ωB97M-V//r2SCAN+rVV10 with a CCSD(T) cluster correction predicts that the reaction P(SiH3)3(g) + Cl* → P(SiH3)2* + SiH3Cl(g) (exchange with a surface group; the two bonds swap partners) at a surface Ge atom next to Ge on Cl/Si(001)-(2×1) (2.36 nm² cell) (remark: not checked against measurements; includes a rearrangement after desorption) has a ΔE_des of the gaseous product of -0.16 eV.

RPBE//r2SCAN+rVV10 gives the reaction O-H* + HfCp(NMe2)3 → O-Hf(NMe2)3* + CpH (first ligand exchange) on α-cristobalite SiO2(101) terminated by 4.9 non-geminal single silanol groups per nm² (1.63 nm² cell) (remark: not checked against measurements; includes a rearrangement after desorption; other bonds change too) a ΔE_des of the gaseous product of -1.12 eV.

RPBE//r2SCAN+rVV10 predicts that the reaction Si-H* + Hf(MeCp)2Me(OMe) → Si-Hf(MeCp)2(OMe)* + CH4 (ligand exchange on a hydrogen-ended surface) on H-passivated Si(100)-(2×1), each dimer atom bonded to one H (1.18 nm² cell) (remark: not checked against measurements; includes a rearrangement after desorption) has a ΔE_des of the gaseous product of -0.99 eV.